DFT results

tetragonal PtNiAl₄ (space group I422, No. 97) by MACE-MPA-0 (machine-learned potential) -> formation energy -0.6 eV/atom
cubic perovskite KSnI3 (space group Pm-3m) by r2SCAN (remark: doubtful: the k-mesh, or the interpolation on it, may be too coarse) -> wavenumber of the lowest-lying optical phonon at the Brillouin zone centre (negative if imaginary) -46.94 cm⁻¹
ZrBeSi (space group P63/mmc), -0.75% biaxial strain in the (10-10) plane by PBEsol -> E_strain 1.494 meV/atom, average in-plane normal stress (+ tensile, − compressive) -2.370 GPa
trigonal ordered Si₀.₅Sn₀.₅ (space group P3m1, No. 156) by PBE -> density of states within about 0.2 eV of the Fermi energy 0.142 states/eV per atom
tetragonal Fe (space group I4/mmm, No. 139), -2% biaxial strain parallel to (100) by PBE -> net magnetic moment μ 0.0 μB per atom; vs measured: Fe (bct, I4/mmm): saturation moment per atom 2.2 μB (40 K, 0.8 nm film on MgO(001), Au capped, polarised neutron reflection)
In2SbAs (space group P-4m2), at 6 GPa by PBEsol+D3(BJ) -> V/N 28 Å³ per atom
KLaSn2O6 (space group P4/mmm), +0.5% biaxial strain in the (110) plane by PET-OMat-S+D3(BJ) (machine-learned potential) -> V/N 14 Å³ per atom
trigonal Mo₅TiN₆ (space group P3̄m1, No. 164) by PBE -> V/N 10 Å³ per atom